[HSE06] diamond cubic Si, Al_Si–Fe_i complex, charge 0, spin 3/2, about Cs symmetry, nucleus: Si with 4 Si at 2.36 to 2.42 Å and 1 Fe at 2.72 Å, 2.72 Å from the atom with the most spin, mean of 2 alike (remark: the isotropic part lacks core polarization): Si-29 contact hyperfine constant = -7.16 MHz, silicon-29 dipolar hyperfine coupling constant (A∥ − A_iso)/2 = -1.01 MHz